DFT results

DFT (PBEsol) predicts that Hf0.5Zr0.5O2:(Al,Ta) in the polar Pca2₁ phase, on 12.5% and 12.5% of cation sites respectively (fully relaxed, one Hf12Zr12Al4Ta4O64 special quasirandom structure (SQS), single-domain, x_1 along the long axis and x_3 along P, with P referenced to fluorite) (remark: not checked against measurements) has an e31 piezoelectric coefficient of -3.55 C/m², an e32 piezoelectric coefficient of -2.19 C/m², an e15 piezoelectric coefficient of -0.50 C/m² and an e24 piezoelectric coefficient of 0.44 C/m².